1. isolated slab with 8 metal-atom layers built from bulk P42/nmc Hf0.5Zr0.5O2 in the (100) orientation, indexing cell 3.6 × 3.6 × 5.2 Å, Hf–Zr alternating-plane order, faces terminated with 1 × (2 N in place of 3 O) each per 37 Å² cell: LDA on r²SCAN+rVV10 geometries (remark: not checked against measurements) energy of the crystal that it was cut from relative to the bulk monoclinic (P21/c) phase 84.5 meV per cation